Simulation summary

chalcopyrite-type zinc silicon phosphide, +1.6% equibiaxial strain in (001) by r2SCAN50 => calculated smallest direct gap 3.911 eV; vs experiment: unstrained ZnSiP2 (I-42d): smallest direct gap = 2.96 eV (300 K, electroreflectance)
HgMgTe2 [R3m] by LDA => volume 32.7 Å³/atom
Ge4Se3Sn2Te3 [C2/m] by BEEF-vdW (remark: doubtful) => mean electron effective mass 0.12 m_e
CdZn7O8 [P3m1], +2% biaxial strain in the (11-20) plane by r2SCAN50 => calculated smallest direct gap 4.806 eV
Co2Fe3MnNi2 [Amm2], under 15 GPa by PBEsol => volume 10.0 Å³/atom
S2SeTe3Zn6 [P3m1] by OFR2 (remark: doubtful: it includes the strain energy of another functional's geometry) => formation energy -0.61 eV/atom
TiNbN2 [P4/mmm], +0.8% biaxial strain in the (001) plane by LDA (remark: doubtful) => energy relative to the unstrained cell 2.813 meV/atom
Ni2In-type Mn2Sn, spin polarization neglected by WC (remark: doubtful: it includes the strain energy of another functional's geometry) => energy relative to the ferromagnetic start 433.7 meV per Mn atom
CuGe2Mg4Pd [P-6m2] by r2SCAN => volume 17.7 Å³/atom
AgCr4S8Zn [F-43m] by r2SCAN => bulk modulus 91 GPa
CuIn5Ni2 [Imm2] by HSE06 => calculated band gap 0.00 eV
Rh4CuNiAl6 [C2/m] by r2SCAN => density of states within about 0.4 eV of the Fermi level 0.379 states/eV per atom, shear modulus (Hill average) 70.94 GPa, Young's modulus (Hill average) 189.3 GPa, Poisson's ratio (Hill average) 0.334, longitudinal speed of sound in a polycrystal 6.202 km/s, transverse speed of sound in a polycrystal 3.094 km/s
YZn2SbO6 [R3] by optB88-vdW => mean electron effective mass 0.30 m_e
GeSSe [Ima2] by rVV10 (remark: without LO-TO splitting) => highest zone-center phonon frequency 388 cm-1
BiGaSe2Te [P3m1], +0.8% equibiaxial strain in (0001) by r2SCAN+D3(BJ) => volume 27.1 Å³/atom
GeMgSe2 [P4/mmm] by PBEsol => formation energy -0.75 eV/atom
C13H10N4Se5 [C2] by r2SCAN+D3(BJ) (remark: doubtful: the cells may differ in a second way, such as a distortion that only some of them made, so their differences needn't come from the stated change) => mean electron effective mass 2.76 m_e
C2H7N3S2 [P-1] by r2SCAN+D3(BJ) => mean electron effective mass 1.65 m_e
Ag3La2Pd [Pmm2] by HSE06 => calculated band gap 0.00 eV
AcBiK2S4 [P2/m] by HSE06 => volume 29.2 Å³/atom
AgSc2 [I4/mmm] by TPSS => volume 21.6 Å³/atom
C6H4N2Se [P21/c] by rev-vdW-DF2 => calculated smallest direct gap 3.205 eV
F6PtSr [Fm-3m], +3% equibiaxial strain in (001) by r2SCAN => energy relative to the unstrained cell 12.64 meV/atom, mean in-plane stress, positive in tension 3.408 GPa
GaHg2LiSe4 [I-4] by PBEsol => density 6.370 g/cm³, mean distance to the nearest neighbour 2.497 Å, lattice constant a 5.893 Å, lattice constant c 11.91 Å, mean distance from the Ga site to its 4 nearest neighbours 2.430 Å
Mn2CoPt2Cu3 [Amm2] by PET-OMat-S (machine-learned potential) => lowest optical phonon at the zone centre (negative if imaginary) 89.69 cm⁻¹
As2La2Pt [P6_3/mmc], -1.5% equibiaxial strain in (0001) by HSE06 => calculated band gap 0.00 eV
ordered Ba0.5Sr0.5PbZnN2 [Amm2] by PET-MAD-S 1.6 (machine-learned potential) => formation energy -0.15 eV/atom
Pb3SeTe2 [P-3m1] by r2SCAN => volume 33.0 Å³/atom
ordered Fe2Si1.5Ge1.5 [C222], -0.75% strain applied along the [001] axis by r2SCAN => volume 12.5 Å³/atom
HS2Sb [C2/m] by SCAN => onset of strong absorption (10 per μm) 2.485 eV, reflectance at 589 nm 31.11 %, refractive index at 589 nm 3.498, extinction coefficient at 589 nm 0.280, refractive index at 193 nm 1.264, extinction coefficient at 193 nm 1.677
Mg3TeSe2 [Immm] by r2SCAN => calculated smallest direct gap 1.402 eV
As2Cu3O8 [P-1] by r2SCAN+rVV10 (remark: not the ground state; doubtful: it includes the strain energy of another functional's geometry) => formation energy -1.10 eV/atom; vs experiment: As2Cu3O8 (P21/c): formation enthalpy = -1522.6 kJ/mol (298 K)